formula  symmetry  case  functional  remark  result
ZrNiCuZn  F-43m, cubic  V_Cu⁰ center, 32-atom supercell  LDA  -  density of states within about 0.4 eV of the Fermi level 0.741 states/eV per atom
Hf3Ti4CN6  R3m, rhombohedral  Sn_Ti center (site 3 of 4), x_Sn = 25%  HSE03  -  density of states within about 0.4 eV of the Fermi level 0.215 states/eV per atom
PuPd5Al2  C2/m  -  LDA  -  density of states within about 0.4 eV of the Fermi level 1.249 states/eV per atom; largest spin moment on one atom 4.639 μB
Sc2C  P-3m1, trigonal  La_Sc center, 1 of 18 replaced  r2SCAN  -  density of states within about 0.4 eV of the Fermi level 0.753 states/eV per atom
TaMo2  P-3m1  -  HSE03  -  density of states within about 0.4 eV of the Fermi level 0.468 states/eV per atom
Ba3Nb2TiO9  P-3m1, trigonal  V_Nb⁰ center, 30-atom supercell  r2SCAN+rVV10  -  density of states within about 0.4 eV of the Fermi level 0.488 states/eV per atom
A15 V3Au  -  As_Au center, 1 of 8 replaced  HISS  -  density of states within about 0.4 eV of the Fermi level 0.537 states/eV per atom
β-MoB2  -  Mg_Mo center, 1 of 8 replaced  HSE06  -  density of states within about 0.4 eV of the Fermi level 0.183 states/eV per atom
Zr3MoRu2Si3  Cm, monoclinic  Hf_Zr center (site 1 of 2), 1 of 9 replaced  WC  -  density of states within about 0.4 eV of the Fermi level 0.388 states/eV per atom
Ti5Si3  P63/mcm  -  HSE12s  -  density of states within about 0.4 eV of the Fermi level 0.443 states/eV per atom
TaMo2ReSe8  Pmm2, orthorhombic  Sb_Mo center (site 2 of 2), 1 of 4 replaced  LDA  -  density of states within about 0.4 eV of the Fermi level 0.368 states/eV per atom; net spin moment of the cell 0.000 μB; largest spin moment on one atom 0.000 μB
Al8C3N4  R-3m  -  v2-sregTM  -  density of states within about 0.4 eV of the Fermi level 0.087 states/eV per atom
L12 Ni3Ge  -  Rh_Ge center, 1 of 8 replaced  PBEsol  -  density of states within about 0.4 eV of the Fermi level 0.992 states/eV per atom
Ge3Te4  R-3m, rhombohedral  Sn_Ge center (site 1 of 2), 1 of 12 replaced  LDA  -  density of states within about 0.4 eV of the Fermi level 0.538 states/eV per atom
Sc2PdGa3  P63/mmc, hexagonal  H_i⁰ center, 36-atom supercell  HSE06  -  density of states within about 0.4 eV of the Fermi level 0.553 states/eV per atom
CaMgAl  C2/m  -  HSE06  -  density of states within about 0.4 eV of the Fermi level 0.445 states/eV per atom
NbV2  Fd-3m, cubic  -  rev-vdW-DF2  doubtful: the average over energy may be far from the value at the Fermi level itself, and can even change the other way  density of states within about 0.4 eV of the Fermi level 1.255 states/eV per atom
B2 RuAl  -  Pd_Ru center, 1 of 16 replaced  optB86b-vdW  -  density of states within about 0.4 eV of the Fermi level 0.725 states/eV per atom
Ca4Au3Sb  I4/mmm, tetragonal  -  HSEsol  -  density of states within about 0.4 eV of the Fermi level 0.381 states/eV per atom
Nb3Mo3Al2C4  P3m1, trigonal  V_C⁰ center (site 4 of 4), 48-atom supercell  HISS  -  density of states within about 0.4 eV of the Fermi level 0.368 states/eV per atom
La2ScPt3Si4  P-4m2, tetragonal  Sc_Pt⁰ center (5-fold site), 30-atom supercell  PBEsol  -  density of states within about 0.4 eV of the Fermi level 0.446 states/eV per atom
Ir4NbSn7  Fd-3m  far pair  optPBE-vdW  doubtful  density of states within about 0.4 eV of the Fermi level 0.452 states/eV per atom
MgNiSi  P4/nmm, tetragonal  Si_Mg⁰ center, 48-atom supercell  optB86b-vdW  -  density of states within about 0.4 eV of the Fermi level 0.491 states/eV per atom
Nb2W2CN3  P3m1, trigonal  -  HISS  -  density of states within about 0.4 eV of the Fermi level 0.208 states/eV per atom